We ran rev-vdW-DF2 with spin-orbit coupling on a 5-layer stack of BN in Ab Ca Ac Cb Bc stacking (sites lettered from the bottom, anions in capitals) (remark: not checked against measurements) and found that its conduction band minimum relative to the vacuum above (at M) is -1.736 eV, its share of the conduction band minimum on layer 1 from the bottom is 1 %, its share of the conduction band minimum on layer 2 from the bottom is 8 %, its share of the conduction band minimum on layer 3 from the bottom is 24 %, its share of the conduction band minimum on layer 4 from the bottom is 42 % and its share of the conduction band minimum on layer 5 from the bottom is 26 %. We ran rev-vdW-DF2 with spin-orbit coupling on a 5-layer stack of MoS2 in AbA CaC BcB CaC AbA stacking (sites lettered from the bottom, anions in capitals) (remark: not checked against measurements) and found that its conduction band minimum relative to the vacuum above (at 0.56 of the way from Γ to K) is -4.680 eV, its share of the conduction band minimum on layer 1 from the bottom is 5 %, its share of the conduction band minimum on layer 2 from the bottom is 23 %, its share of the conduction band minimum on layer 3 from the bottom is 44 %, its share of the conduction band minimum on layer 4 from the bottom is 23 % and its share of the conduction band minimum on layer 5 from the bottom is 5 %. When a 5-layer stack of WSe2 in AbA CaC AcA BaB AbA stacking (sites lettered from the bottom, anions in capitals) is calculated with r²SCAN+rVV10 (remark: not checked against measurements), the conduction band minimum relative to the vacuum above (at 0.53 of the way from Γ to K) is -3.803 eV, the share of the conduction band minimum on layer 1 from the bottom is 4 %, the share of the conduction band minimum on layer 2 from the bottom is 16 %, the share of the conduction band minimum on layer 3 from the bottom is 27 %, the share of the conduction band minimum on layer 4 from the bottom is 35 % and the share of the conduction band minimum on layer 5 from the bottom is 17 %. We ran rev-vdW-DF2 with spin-orbit coupling on a 5-layer stack of WS2 in AbA BcB CaC AcA CaC stacking (sites lettered from the bottom, anions in capitals) (remark: not checked against measurements) and found that its conduction band minimum relative to the vacuum above (at 0.53 of the way from Γ to K) is -4.424 eV, its share of the conduction band minimum on layer 1 from the bottom is 32 %, its share of the conduction band minimum on layer 2 from the bottom is 39 %, its share of the conduction band minimum on layer 3 from the bottom is 21 %, its share of the conduction band minimum on layer 4 from the bottom is 5 % and its share of the conduction band minimum on layer 5 from the bottom is 2 %.